Simulation summary

Compound; Symmetry; System; Theory; Remark; Result
monoclinic Ta2PtPd4; C2/m; -; SOGGA; -; DOS near EF (about ±0.2 eV) 0.506 states/eV per atom
monoclinic Cr3Rh7; C2/m; (110) facet, 14.4 Å film; r²SCAN; "not the ground state; doubtful: a reported test of magnetic order or of stability may not show what is said of it"; magnetic moment per atom 0.60 μB/atom
Ir7Co; Fm-3m; Cu substituting for Co, 1 in 4; r²SCAN; -; substitutional energy 0.33 eV
tetragonal LaRuNiGa2; P4/nmm; -; GGA-PBEsol; -; DOS near EF (about ±0.4 eV) 0.725 states/eV per atom
enargite-type copper(I) tetrathiophosphate; -; Hf replacing Cu (site 1 of 2), 1 in 12; HSE06; -; "computed largest eigenvalue gap in the neighborhood of the Fermi level 0.523 eV; computed electronic gap between occupied and empty levels 0.408 eV; net μ_spin per cell 1 μ_B; maximum spin magnetic moment on a single atom 0.246 μ_B"
rhombohedral ZrNb5N6; R32; neutral missing Nb atom (site 2 of 2), 48-atom cell; HSE06; -; DOS near EF (about ±0.4 eV) 0.211 states/eV per atom
tetragonal SrMg2Rh2; P4/mbm; (100) facet, 3.9 Å film; HISS; -; DOS near EF (about ±0.2 eV) 0.268 states/eV per atom
Ba2Pt3Cu; R-3m; -; GGA-PBEsol; -; incompressibility 107 GPa
tetragonal Sc2NiAl8; P4/mmm; neutral Ni on the Al site (site 3 of 3), 44-atom cell, from the pure elements; PET-OMat-S (machine-learned potential); -; ΔEf -0.11 eV
tetragonal RuRh2Pt; I-4m2; neutral Pt on the Ru site, 32-atom cell; r²SCAN; -; DOS near EF (about ±0.4 eV) 1.209 states/eV per atom
Y5Ru2O12; C2/m; -; r²SCAN; doubtful: it includes the strain energy of another functional's geometry; formation energy per atom -3.07 eV/atom
Zr6AlN; R-3; (11-20) surface, 8.4 Å film; PET-OMAD-S (machine-learned potential); -; surface formation energy 1.78 J/m2